## Al2SbAs (P-4m2), interstitial Ag, an ordered alloy
DD-RSH-CAM results
remark: a lower state may be missing; this method missed its lab check
highest stable charge: 1 e
lowest stable charge: 0.00 e